DFT results

Compound; Space group; experimental value; Theory; ε_elec from r2SCAN
YBiGaAlO6; P21, monoclinic; -; r²SCAN; 4.87
KTlSe; Pbcm, orthorhombic; -; r²SCAN; 7.08
TlCuSe4; P21/c, monoclinic; -; r²SCAN; 12.37
Cd8Te7Se; F-43m, cubic; -; r²SCAN; 7.43
RaPbSi; Pmn21, orthorhombic; -; r²SCAN; 15.14
Rb3MgTiBr9; P-31m; -; r²SCAN; 3.39
Ba2MoO5; Pna21, orthorhombic; -; r²SCAN; 4.29
Sr2Hf7O16; R-3, rhombohedral; -; r²SCAN; 4.23
La2O2Te; I4/mmm, tetragonal; -; r²SCAN; 6.18
PoS2; R-3m, rhombohedral; -; r²SCAN; 11.38
GaO(OH); R3m; -; r²SCAN; 3.28
MgTiF6; R-3, rhombohedral; -; r²SCAN; 2.22
LiYCd2Te4; P3m1; -; r²SCAN; 6.76
Cs4Te3S3; P1, triclinic; -; r²SCAN; 5.25
K2TaSbO6; Fm-3m, cubic; -; r²SCAN; 4.18
MgZnO2; P-4m2, tetragonal; -; r²SCAN; 3.44
Na2SnGeI3Br3; R3, rhombohedral; -; r²SCAN; 5.08
ScBO3; Cmcm, orthorhombic; -; r²SCAN; 3.55
CaTiO3; Pbcm; CaTiO3 (perovskite, Pnma): electronic permittivity 6.3; r²SCAN; 5.36
CaMgAlSiP; P3m1, trigonal; -; r²SCAN; 10.65
NaBaTiTaO6; R3m, rhombohedral; -; r²SCAN; 5.17
NH4In4I5; Cmm2; -; r²SCAN; 6.76
Al2GeTe; I-42d, tetragonal; -; r²SCAN; 10.07
Na4Ba3SrTi4Ta4O24; R3m; -; r²SCAN; 5.17
In2Se3; P63mc; In2Se3 (phase not stated): electronic permittivity 9.53; r²SCAN; 9.96
2H-CuGaO2; P63/mmc; -; r²SCAN; 5.47
LaGaAs2; Cmc21; -; r²SCAN; 14.91
Cs5SnP3; P21/c, monoclinic; -; r²SCAN; 6.08
Mg2AlNbO6; R3, rhombohedral; -; r²SCAN; 3.74
PbMgSi2O6; C2/c; -; r²SCAN; 3.45
Ba4InSb3O12; I41/amd; -; r²SCAN; 5.52
Zn7BeTe8; F-43m, cubic; -; r²SCAN; 7.70